First-principles data

r²SCAN+rVV10 run on bare Cu2O(111), reaction AlMe3 → AlMe2* + Me* (dissociative adsorption), 1.24 nm² cell (remark: the reference surface relaxed to a lower form; the saddle covers only part of the step; charges from the smooth valence density) finished: total Bader charge of the atoms that came from the gas (at the transition state) = 0.49 e